With r2SCAN+rVV10, we obtain for a parallel bilayer of CdI2-type ZnBr2 on ZrS2 in AbC CaB stacking (sites lettered from the bottom, anions in capitals, strained to a common lattice) (remark: not checked against measurements) an energy relative to AbC AbC stacking of 62.01 meV per unit cell, an interlayer spacing between the facing atomic planes of 3.715 Å and an electrostatic potential step (vacuum above minus below) of 98.3 mV.

Calculations on a SnSSe (S-Sn-Se from the bottom) on HfSe<sub>2</sub> bilayer midway between AbC AbC and AbC BcA stacking (sites lettered from the bottom, anions in capitals, strained to a common lattice) with LDA (remark: not checked against measurements; rough, as the gap is nearly or fully closed) yield an energy relative to AbC AbC stacking of 34.76 meV per unit cell, an interlayer spacing between the facing atomic planes of 2.962 Å and an electrostatic potential step (vacuum above minus below) of 190.9 mV.